Calculated properties

Q: What does PBE+D3(BJ) give for a sheet of NbMoReS6 [Cm] (3 layers) (remark: doubtful)?
A: The ionization potential (IP) is 5.1 eV.

Task: estimate the PBEsol result for a HfTiSe₄(010) slab [No. 7] (19.4 Å film).
Answer: ionization potential (IP) 5.7 eV

Q: What does rev-vdW-DF2 give for a two-dimensional crystal of SnGeSeTe [No. 26] (2 layers) (remark: doubtful)?
A: The ionization potential (IP) is 4.4 eV.

Q: What does PBEsol give for an YSc₄N₅(100) slab [No. 12] (18.6 Å film)?
A: The ionization potential (IP) is 3.9 eV.